Simulation summary

When tetragonal Ca$_6$VS$_7$O (space group I4mm) is calculated with DFT-PBEsol, the total magnetic moment per atom is 0.1 μB/atom.